{"formula": "SiGe", "sg": "P3m1", "xc": "DFT-r2SCAN", "Debye characteristic temperature from elastic data [K]": 473.0}